DFT results

Calculations on Mg5ZnO6 [P-4m2] (at 3 GPa) with PBEsol+D3(BJ) yield a volume of 14.1 Å³ per atom.

Calculations on monoclinic SrV2O6 (strontium metavanadate) [C2/m] with DFT (r2SCAN) (remark: without LO-TO splitting) yield a highest zone-center phonon of 930 cm⁻¹.

Calculations on monoclinic Bi2STeSe [P2/m] with r2SCAN+rVV10 yield a lowest optical phonon at the zone centre (negative if imaginary) of 37.34 cm⁻¹.

Calculations on MgInAlSe4 [I-4] with AM05 (remark: doubtful: it includes the strain energy of another functional's geometry) yield a formation energy of -0.82 eV per atom.

Calculations on cubic Rh2LaCa [Fm-3m] with DFT-PBEsol yield a lowest optical phonon at the zone centre (negative if imaginary) of 76.26 cm⁻¹, an electron-phonon coupling constant λ of 0.278 and an electrons' mean free path at 300 K of 9.307 nm.

Calculations on cubic LaAl2Ca [Fm-3m] with DFT-PBEsol yield a lowest optical phonon at the zone centre (negative if imaginary) of 161.7 cm⁻¹ and an electrons' mean free path at 300 K of 3.235 nm.

With MGGAC, we obtain for tetragonal CdZn2BeS4 [P-42m] a computed band gap of 3.32 eV.

With r2SCAN+SOC, we obtain for tetragonal Ti2Ge [P4/nmm] a density of states within about 0.2 eV of the Fermi level of 0.845 states/eV per atom.